DFT-HSE06 predicts that CaLa$_2$ZrO$_6$ (No. 148) has a calculated bandgap of 5.95 eV.
vdW-DF-cx gives C$_6$H$_{12}$CuN$_2$O$_8$ (No. 2) a total magnetic moment per atom of 0.03 Bohr magnetons per atom.